crystal & case & functional & remark & 0 K thermochemical limit for the reaction [eV] \\
\hline
the gas-phase dissociative electron attachment e⁻ + Ti(NHMe)(OMe)3 → Ti(NHMe)(OMe)2 + OCH3⁻ & - & B2GP-PLYP-D3(BJ)//ωB97X-D3(BJ) & not checked against measurements & 2.72 \\
the gas-phase dissociative electron attachment e⁻ + Me2S → SMe⁻ + CH3 & parent molecule: dimethyl sulfide & B2GP-PLYP-D3(BJ)//ωB97X-D3(BJ) & not checked against measurements & 1.26 \\